Calculated properties

Task: estimate the LDA result for α-SnO (P4/nmm) (-2.25% biaxial strain in the (001) plane, other dimensions held).
Answer: lowest zone-center optical phonon frequency (negative if imaginary) 119.8 cm^-1

Task: estimate the PBE+U result for CsMg2V3O10 (P4/mmm).
Answer: average volume per atom 12.8 Å³ per atom